Calculated properties

formula & symmetry & case & theory & remark & result \\
\hline
the reaction Al(CH3)* → Al* + CH3* on Al/Sc-terminated Al3Sc(111) precovered with 13.8 Al per nm² & - & 1.16 nm² cell & RPBE//rev-vdW-DF2 & this method puts whole depositions too far uphill & reaction energy E$_{rxn}$, non-interacting separate adsorbates 0.60 eV \\
TaN & P$\bar{6}$m2, hexagonal & suspended 0.73 nm diameter [10$\bar{1}$0]-oriented nanowire, longitudinal transport at 300 K, one 20-atom Ta$_{10}$N$_{10}$ unit per period & RPBE on rescaled r²SCAN geometries & not checked against measurements; gapped, so only thermal carriers conduct and the value is very unsure & ballistic conductance G$_{b}$ 0.313 G₀; specific ballistic conductance G$_{b}$/A 0.0562 ×10¹⁵ S/m²; ballistic G/A as a fraction of the bulk value 1.36; bulk-normalized conductivity (CRTA, same τ as bulk) 0.461; relative contribution of the majority spin channel to the total ballistic conductance 38 % \\
B1 MgO & - & potassium at the magnesium position & HSE06 hybrid DFT & - & nearest-neighbor K-O distance (charge state 0) 2.22 Å; K dopant offset from the lattice site at q = 0 0.03 Å; nearest-neighbor K-O distance (charge state -1) 2.32 Å; K dopant offset from the lattice site at q = -1 0.00 Å \\
coincidence interface of Ru(0001) with bcc Ta(110) & - & 6:5 lattice match, 19.5° rotation, strains of 0.2% and -1.8% in Ta & r2SCAN meta-GGA & not checked against measurements; an idealized interface & energy per unit area to cleave the Ru just behind its interfacial layer 4.83 J/m² \\
gallium zinc oxide (amorphous, 1 Ga per 1 Zn) & - & O atom (neighbours Ga at 1.84 Å (which has 4 O), Zn at 2.05 Å (4 O), Ga at 2.06 Å (5 O), Ga at 2.29 Å (5 O); 2.44 Å from the defect) at interstitial H (charge 0; as H on metal; nearest metals Zn at 1.8 Å, Ga at 2.6 Å, Ga at 2.7 Å, Ga at 2.8 Å and Ga at 2.9 Å) & HSE06 on r²SCAN geometries & a learned potential made the glass; this form is never the stable one in HSE06 & local s spin magnetization inside the PAW sphere 0.005 electrons; p-orbital spin population in the atom's PAW sphere 0.100 electrons \\
neodymium-doped AlN, hexagonal BN-like polymorph with planarity enforced, 33.3% cation-site doping & - & σ = 0, single SQS configuration, Al$_{32}$Nd$_{16}$N$_{48}$ & r²SCAN+rVV10 & the same calculation in HSE06 missed its lab check; 4f levels left out & calculated band gap E$_{g}$ (counting any defect levels) 1.5 eV \\
the aqueous equilibrium [Cu(H2O)4]⁺ + SO3²⁻ ⇌ [Cu(SO3)(H2O)2]⁻ + 2 H2O & - & ligand, in any protonation state: sulfite & ωB97M-V/SMD//B3LYP-D4 with 12 explicit outer waters & this method missed its lab check; the method's mean absolute error on like measurements is 1.8 log units & log10 K$_{assoc}$ at T = 25 °C 5.4; ΔG° of reaction at 25 °C -30.8 kJ mol⁻¹ \\
amorphous HfO2 with 6.7 OH per nm² & - & MoO2Cl2 adsorbed, 1.19 nm² cell & r²SCAN+rVV10 & not checked against measurements; one patch of a glass that a learned potential made & non-dissociative adsorption energy (negative if bound) -1.92 eV \\
isolated F adatom on the clean (010) surface of NiSi (space group Pnma, shortest axis b) & - & - & r²SCAN+rVV10 & not checked against measurements; probably depends on the cell's size; the thin slab distorts; the surface is metastable, as it has a lower form & adatom adsorption energy E$_{ads}$ (gas-phase atom as zero, negative if bound) -5.542 eV \\
amorphous Al$_{2}$O$_{3}$ with 7.2 OH/nm² & - & reaction [C5H7O2]* + Mo(cht)(CO)3 → [C5H7O2]Mo(cht)(CO)2* + CO (Mo(cht)(CO)3 = tricarbonyl(cycloheptatriene)molybdenum) at a full inhibitor layer of acetylacetone (enol) (bound by Hacac + OH* → C5H7O2* + H2O; 3.6 per nm²), less one molecule per cell,, surface cell area 1.11 nm² & optB88-vdW//r²SCAN+rVV10 & not checked against measurements; a lower path may exist; one patch of a glass that a learned potential made; the slab has a lower form; the top may be a constrained point on the way into the layer & saddle-point energy relative to the isolated reactants 1.85 eV \\
diffusion of the Ni self-interstitial along the coincidence interface of Si-terminated NiSi2(111) with Ta-terminated WC-type TaN(0001) & - & commensurate 7:12 interface supercell, rotated 10.9°, TaN strained -1%/-1% & r2SCAN meta-GGA & this method missed its lab check; an idealized interface & segregation energy of the defect from the NiSi$_{2}$ lattice interior (negative = trapped at the boundary) -1.80 eV \\
IrAl & Pm$\bar{3}$m, cubic & S bound to the Ir vacancy, S adjacent to 8 Al and 1 Ir, including the cost of creating the Ir vacancy, relative to gas-phase S$_{2}$ and pure iridium & r²SCAN+rVV10 on rescaled r²SCAN geometries & not checked against measurements; the real crystal is probably full of vacancies, unlike this ideal one & solution energy without ZPE correction 3.10 eV; ΔE$_{sol}$ (with r2SCAN ZPE correction) 3.12 eV \\
Ge & Fd-3m & B on Ge's site at the coherent twin boundary on (111), charge 0, with its carrier, as in a heavily doped crystal & HSE06 on r²SCAN geometries (VASP) & not checked against measurements; the cell has little or no gap & segregation energy at the site closest to the fault plane (negative = bound) 0.052 eV; E$_{seg}$ at the most stable site near the fault, negative for binding -0.002 eV \\
ring opening of adsorbed cyclo[C(CC)CHCHCHCH] to CHCHCHCHCCC* on Mo(110) & - & - & rev-vdW-DF2 & not checked against measurements & reaction energy E$_{rxn}$, non-interacting separate adsorbates -0.13 eV \\
Si-I & - & fluorine interstitial defect, ground-state configuration in each charge state & r2SCAN meta-GGA & - & principal value of the isotropic elastic dipole tensor, P, for q = -1 and E$_{F}$ = E$_{VBM}$ (positive = expansive) 3.5 eV \\
InGaZnO$_{4}$ & P2/m, monoclinic & oxygen monovacancy, cation-ordered model, O sublattice site surrounded by 1 Ga + 3 In at 2.15 Å on average, spin moment 0 μB at charge +2 and 1 μB at charge +1, higher-energy local minimum at charge +1 & HSE06 hybrid DFT & one charge is never the lowest (negative U) & ΔQ (+2/+1) 3.62 amu^½ Å; largest single-atom relaxation between charge states +2 and +1 0.24 Å \\